compound  space group  system  theory  result  expt.
Mo1 Se1 Te1  R3m, rhombohedral  -  r2SCAN+rVV10  mass density 7.29 g/cm^3; energy relative to competing phases 25 meV atom⁻¹; crystal binding energy relative to isolated atoms 4.24 eV atom⁻¹  -
Li2Ni19Si6O32  R3m  -  r²SCAN  mass density 5.54 g/cm^3; energy relative to competing phases 17 meV atom⁻¹; crystal binding energy relative to isolated atoms 5.35 eV atom⁻¹  -
Ga1 Ta1 Zn2  P4/mmm, tetragonal  -  r²SCAN  mass density 10.67 g/cm^3; energy relative to competing phases -4 meV atom⁻¹; crystal binding energy relative to isolated atoms 3.62 eV atom⁻¹; electronic DOS g(E_F) 0.18 per eV per atom  -
O6 Pb1 Sn1 Ti2  R3m, rhombohedral  -  r²SCAN  mass density 6.82 g/cm^3; energy relative to competing phases 73 meV atom⁻¹; crystal binding energy relative to isolated atoms 5.73 eV atom⁻¹  -
Zr8N7  P4/mmm  -  r²SCAN  mass density 7.11 g/cm^3; energy relative to competing phases 18 meV atom⁻¹; crystal binding energy relative to isolated atoms 7.09 eV atom⁻¹; electronic DOS g(E_F) 0.33 per eV per atom  -
Ba4 Pt2 Si1  I-42d, tetragonal  -  r2SCAN+rVV10  mass density 7.01 g/cm^3; crystal binding energy relative to isolated atoms 4.34 eV atom⁻¹  -
H4 Th1 Y1  I4_1/amd, tetragonal  -  GGA-PBEsol  mass density 7.27 g/cm^3; energy relative to competing phases 1 meV atom⁻¹; electronic DOS g(E_F) 0.23 per eV per atom  -
Pt3 Sb4 Zr3  I-43d, cubic  -  r²SCAN  mass density 10.60 g/cm^3; energy relative to competing phases 64 meV atom⁻¹; crystal binding energy relative to isolated atoms 5.34 eV atom⁻¹  -
Ni3 O9 Sr4  P321, trigonal  spin-paired calculation  r2SCAN+U  mass density 5.58 g/cm^3; electronic DOS g(E_F) 1.149 per eV per atom  -
rutile osmium dioxide  -  -  r²SCAN  mass density 11.49 g/cm^3; energy relative to competing phases -34 meV atom⁻¹; crystal binding energy relative to isolated atoms 5.61 eV atom⁻¹; electronic DOS g(E_F) 0.31 per eV per atom  density = 11.4 g/cm³ (tetragonal, 298 K), cohesive energy = 5.47 eV per atom (heats of formation)
famatinite InGa3As4  -  -  r²SCAN  mass density 5.38 g/cm^3; energy relative to competing phases 12 meV atom⁻¹  -
Ag1 La1 Se2  P2_1/c, monoclinic  -  r²SCAN  mass density 6.60 g/cm^3; energy relative to competing phases -13 meV atom⁻¹; crystal binding energy relative to isolated atoms 4.50 eV atom⁻¹  -
zinc arsenide  I4_1/acd, tetragonal  -  r2SCAN+rVV10  mass density 5.76 g/cm^3; energy relative to competing phases -45 meV atom⁻¹; crystal binding energy relative to isolated atoms 2.43 eV atom⁻¹  Zn3As2 (α, I41cd): density = 5.578 g/cm³
LaIrPt2Si  P4mm  -  r²SCAN  mass density 13.48 g/cm^3; crystal binding energy relative to isolated atoms 6.46 eV atom⁻¹; electronic DOS g(E_F) 0.169 per eV per atom  -
Bi2HfO4S  P21/c  -  r2SCAN+rVV10  mass density 9.49 g/cm^3; energy relative to competing phases 20 meV atom⁻¹; crystal binding energy relative to isolated atoms 5.41 eV atom⁻¹  -
As1 Ge2 Mg4 Ni6 O16  C2/m, monoclinic  -  r²SCAN  mass density 5.34 g/cm^3; energy relative to competing phases 49 meV atom⁻¹; crystal binding energy relative to isolated atoms 4.96 eV atom⁻¹; electronic DOS g(E_F) 0.36 per eV per atom  -
Ba6 Gd2 Mo3 O18  R-3, rhombohedral  -  r²SCAN  mass density 6.56 g/cm^3; energy relative to competing phases 0 meV atom⁻¹; crystal binding energy relative to isolated atoms 6.02 eV atom⁻¹  -
palladium(II) bromide  Pnnm, orthorhombic  -  r²SCAN  mass density 5.12 g/cm^3; energy relative to competing phases 25 meV atom⁻¹; crystal binding energy relative to isolated atoms 2.66 eV atom⁻¹  PdBr2 (P21/c): cohesive energy = 2.47 eV per atom (heats of formation); PdBr2 (monoclinic P2_1/c, P21/c): density = 5.35 g/cm³ (pyknometry)
Ba2 Bi1 O6 Zn1  Fm-3m, cubic  -  r²SCAN  mass density 7.48 g/cm^3; energy relative to competing phases 69 meV atom⁻¹; crystal binding energy relative to isolated atoms 4.38 eV atom⁻¹; electronic DOS g(E_F) 0.53 per eV per atom  -
Ba3 Bi1 N1  P6_3/mmc, hexagonal  -  r²SCAN  mass density 6.13 g/cm^3; energy relative to competing phases -136 meV atom⁻¹; crystal binding energy relative to isolated atoms 3.68 eV atom⁻¹  -
Ir8 N6 Re12 Sc9  P312, trigonal  -  r²SCAN  mass density 14.41 g/cm^3; energy relative to competing phases 182 meV atom⁻¹; crystal binding energy relative to isolated atoms 6.95 eV atom⁻¹; electronic DOS g(E_F) 0.55 per eV per atom  -
TlCu2TaTe4  Ama2  -  r2SCAN+rVV10  mass density 7.21 g/cm^3; energy relative to competing phases 39 meV atom⁻¹; crystal binding energy relative to isolated atoms 3.90 eV atom⁻¹  -
Mg5 Pd1 Yb1  Cmcm, orthorhombic  -  GGA-PBEsol  mass density 4.33 g/cm^3; energy relative to competing phases -5 meV atom⁻¹; electronic DOS g(E_F) 0.60 per eV per atom  -
Au3 Cu3 Ta2 Te8  R3m, rhombohedral  -  r²SCAN  mass density 7.83 g/cm^3; energy relative to competing phases 8 meV atom⁻¹; crystal binding energy relative to isolated atoms 3.79 eV atom⁻¹  -